First-principles data

compound	case	theory	remark	isotropic hyperfine parameter a for zirconium-91 [MHz]
baddeleyite (zirconium dioxide)	As replacing O (AsO), charge +2, spin 1/2, on the O site with 3 Zr at a mean 2.09 Å, about C1 symmetry, nucleus: Zr with 6 O at 2.03 to 2.34 Å and 1 As at 2.86 Å, 2.86 Å from the atom with the most spin	r²SCAN on HSE06 geometries	this charge is never the stable one; the isotropic part is numerically unsure by about 3 MHz; the isotropic part lacks core polarization; in a test radical the isotropic part was over 25% off the all-electron value	-37.5